DFT results

compound & space group & functional & result \\
\hline
KTlS & Pnma & r²SCAN & formation enthalpy -0.9 eV/atom \\
GaInAu2Pt4 & P4/mmm & r²SCAN & cell volume per atom 16 Å^3/atom \\
Ru2ScZr2Mg & P4mm & v2-sregTM & DOS within ~0.4 eV of E_F 0.650 states/eV per atom \\
La3PbN2 & I4/mmm & mBEEF & formation enthalpy -1.3 eV/atom \\